{"compound": "Sc3CoCu2Al3", "space_group": "P-62m", "method": "vdW-DF", "density of states within about 0.2 eV of the Fermi level [states/eV per atom]": 0.932}
{"compound": "WIn8", "space_group": "I4/mmm", "method": "PBEsol", "density of states within about 0.2 eV of the Fermi level [states/eV per atom]": 0.622}
{"compound": "Mn2Se3", "space_group": "R-3", "method": "vdW-DF-C09", "density of states within about 0.2 eV of the Fermi level [states/eV per atom]": 0.638, "largest spin moment on one atom [μB]": 2.754}
{"compound": "TaMo2Te6", "space_group": "C2/m", "method": "HSE06", "density of states within about 0.2 eV of the Fermi level [states/eV per atom]": 0.240}
{"compound": "TiZnAl", "space_group": "P63/mmc", "system": "uniaxial strain ε = -2% along [1-100]", "method": "r2SCAN", "remark": "doubtful", "density of states within about 0.2 eV of the Fermi level [states/eV per atom]": 0.476}
{"compound": "rock salt scandium nitride", "system": "+1% biaxial strain in (001), no Poisson relaxation", "method": "LDA", "density of states within about 0.2 eV of the Fermi level [states/eV per atom]": 0.027}
{"compound": "Mn2Pd3Ni", "space_group": "C2/m", "system": "uniaxial strain ε = -1.6% along [010]", "method": "AM05", "density of states within about 0.2 eV of the Fermi level [states/eV per atom]": 0.690, "spin polarisation near the Fermi level [%]": -30.57, "largest spin moment on one atom [μB]": 3.927}
{"compound": "FeCo3Si2", "space_group": "C2/m", "system": "at p = 5 GPa", "method": "r2SCAN", "density of states within about 0.2 eV of the Fermi level [states/eV per atom]": 0.662, "spin polarisation near the Fermi level [%]": -52.28, "largest spin moment on one atom [μB]": 2.869}
{"compound": "TaPd3Si5", "space_group": "Imm2", "method": "LAK", "density of states within about 0.2 eV of the Fermi level [states/eV per atom]": 0.378}
{"compound": "Hg4PbTe5", "space_group": "R-3m", "system": "on the lattice of Cd4PbTe5", "method": "r2SCAN", "density of states within about 0.2 eV of the Fermi level [states/eV per atom]": 0.444}
{"compound": "KCaTa2O6", "space_group": "Cmmm", "method": "LDA", "density of states within about 0.2 eV of the Fermi level [states/eV per atom]": 0.168}
{"compound": "TaPt4Al5", "space_group": "P4/mmm", "method": "LAK", "density of states within about 0.2 eV of the Fermi level [states/eV per atom]": 0.373}
{"compound": "La3BiSe2", "space_group": "P-3m1", "system": "+1.5% biaxial strain in the (0001) plane", "method": "LAK", "density of states within about 0.2 eV of the Fermi level [states/eV per atom]": 0.487}
{"compound": "MgTiPd4", "space_group": "Cmmm", "method": "MS-PBEl", "density of states within about 0.2 eV of the Fermi level [states/eV per atom]": 0.548}
{"compound": "Mn5Ge", "space_group": "P-62m", "method": "OFR2", "density of states within about 0.2 eV of the Fermi level [states/eV per atom]": 0.847}
{"compound": "ZrIr2Au", "space_group": "P4/mmm", "system": "-2% uniaxial strain along [001]", "method": "r2SCAN", "density of states within about 0.2 eV of the Fermi level [states/eV per atom]": 0.706, "mean Fermi velocity [10⁵ m/s]": 3.617, "energy relative to the unstrained cell [meV/atom]": 4.725, "uniaxial stress, positive in tension [GPa]": -4.867}
{"compound": "Sc3PBi2", "space_group": "P-3m1", "method": "MS0", "density of states within about 0.2 eV of the Fermi level [states/eV per atom]": 0.246}
{"compound": "Sc2TeS", "space_group": "R-3m", "method": "PBEsol", "density of states within about 0.2 eV of the Fermi level [states/eV per atom]": 0.461, "mean Fermi velocity [10⁵ m/s]": 2.866}
{"compound": "Y3Co2Pb3", "space_group": "C2/m", "method": "MS1", "density of states within about 0.2 eV of the Fermi level [states/eV per atom]": 0.624}
{"compound": "RaSrCaFeSe6", "space_group": "F-43m", "method": "PBEsol+U", "density of states within about 0.2 eV of the Fermi level [states/eV per atom]": 0.659, "spin polarisation near the Fermi level [%]": 20.29, "largest spin moment on one atom [μB]": 3.667}
{"compound": "Mo4AlGeC2", "space_group": "P-6m2", "system": "+2.4% biaxial strain in (10-10), no Poisson relaxation", "method": "r2SCAN+rVV10", "density of states within about 0.2 eV of the Fermi level [states/eV per atom]": 0.580, "energy relative to the unstrained cell [meV/atom]": 23.11, "mean in-plane stress, positive in tension [GPa]": 10.93}
{"compound": "IrAgNi2Al4", "space_group": "I4mm", "method": "HSE06", "density of states within about 0.2 eV of the Fermi level [states/eV per atom]": 0.308}
{"compound": "Ir2Ni", "space_group": "P-3m1", "method": "vdW-DF2", "density of states within about 0.2 eV of the Fermi level [states/eV per atom]": 1.287, "mean Fermi velocity [10⁵ m/s]": 4.018}
{"compound": "niobium disulfide", "space_group": "R3m", "method": "r2SCAN+D3(BJ)", "density of states within about 0.2 eV of the Fermi level [states/eV per atom]": 0.690}